DFT results

crystal	symmetry	case	functional	result
V2SnPt2Se10	Cm	sheet, 1 layer	rVV10	cleaving energy 0.46 J/m2
Zr2Co	I4/mcm, no. 140	-	DFT-r2SCAN	DOS within ~0.4 eV of E_F 1.023 states/eV per atom; Voigt–Reuss–Hill shear modulus 25.17 GPa; Young's modulus (Voigt–Reuss–Hill average) 70.66 GPa; elastic stiffness c11 167.5 GPa; elastic stiffness c12 156.2 GPa; elastic stiffness c13 71.76 GPa